Simulation summary

SrMgGa (C2/m); r2SCAN meta-GGA; bulk modulus 32 GPa
Ca2Ag7 (Cmcm); r2SCAN meta-GGA; bulk modulus 71 GPa
HgSbAs (P3m1); r2SCAN+rVV10; bulk modulus 34 GPa
Pd5In3 (Pbam); r2SCAN meta-GGA; bulk modulus 144 GPa
LiSO3F (C2/m); r2SCAN+rVV10; bulk modulus 19 GPa
Cu2NiGeO4 (P2/m); r2SCAN+U; bulk modulus 170 GPa
MgCo4Ga3 (R-3m); r2SCAN meta-GGA; bulk modulus 133 GPa
β-zirconium molybdate; r2SCAN meta-GGA; bulk modulus 103 GPa; vs measured: ZrMo2O8 (ε): bulk modulus = 74 GPa
TiRhIr2 (P4/mmm); r2SCAN meta-GGA; bulk modulus 297 GPa
Sr2Pd2Zn (C2/c); r2SCAN meta-GGA; bulk modulus 54 GPa
AgPt2Se4 (P2/m); r2SCAN meta-GGA; bulk modulus 76 GPa
LaPdCuSi2 (I-4m2); r2SCAN meta-GGA; bulk modulus 121 GPa
Cu3O2(PO4) (Cmc21); r2SCAN meta-GGA; bulk modulus 56 GPa
Cu2FeGeSe4 (I-42m); r2SCAN meta-GGA; bulk modulus 68 GPa
MgTiNi2Sb2 (I-42d); r2SCAN meta-GGA; bulk modulus 116 GPa
CaPd3S4 (Pm-3n); r2SCAN meta-GGA; bulk modulus 106 GPa